Formula & Space group & Case & Functional & avg. transverse strain ε$_T$ [%] \\
\hline
tetragonal Cu$_2$S & - & uniaxially strained by +1% along [110] & r²SCAN & -0.404 \\
Ba$_2$O$_6$SnTi & No. 123 & uniaxially strained by -1.2% along [001] & r²SCAN & 0.308 \\
AsCo$_2$Cu$_2$Sb & No. 99 & uniaxially strained by +1.5% along [110] & PBE & -0.413 \\
Ni2In-type Mn$_2$Sn & - & uniaxially strained by +0.5% along [1$\bar{1}$00] & PBE & -0.155 \\